Simulation summary

1. gas-phase reaction Hf(OMe)4(PH3) → Hf(OMe)4 + PH3: PBE0-D3(BJ) Hf-P bond distance to the departing ligand in the reactant complex 3.092 Å, total Wiberg-Mayer bond order to the leaving ligand 0.20, relaxed bond stiffness (inverse compliance) of the bond being cleaved 10 N/m, q_Bader(leaving ligand) in the reactant 0.05 e, electronic dissociation energy to frozen fragments 34 kJ/mol